an O vacancy holding one H in amorphous In-Ga oxide (In:Ga = 3:1), mean over sites
functional: r2SCAN + transition-state theory
remark: a learned potential made the glass; not checked against measurements; in r2SCAN it would probably ionise first at some sites
common logarithm of the jump frequency in s⁻¹ for the lowest-barrier H migration step among metal cations, charge state +1, at 100 °C: -9.0
common logarithm of the jump frequency in s⁻¹ for the lowest-barrier H migration step among metal cations, charge state +1, at 250 °C: -2.7
common logarithm of the jump frequency in s⁻¹ for the lowest-barrier H migration step among metal cations, charge state +1, at 400 °C: 0.8

O vacancy that has trapped two H in amorphous In–Ga oxide of composition In:Ga = 2:1, mean over sites
functional: DD-PBE0 + transition-state theory with r2SCAN prefactors
remark: a learned potential made the glass; not checked against measurements; only 4 of 8 sites gave a value; in r2SCAN it would probably ionise first at some sites
log10 of the lowest-barrier reaction rate (per second) from two H on metals to one H on metal and a hydroxyl at 100 °C in charge state 0: -3.8
log10 of the lowest-barrier reaction rate (per second) from two H on metals to one H on metal and a hydroxyl at 250 °C in charge state 0: 1.1
log10 of the lowest-barrier reaction rate (per second) from two H on metals to one H on metal and a hydroxyl at 400 °C in charge state 0: 3.8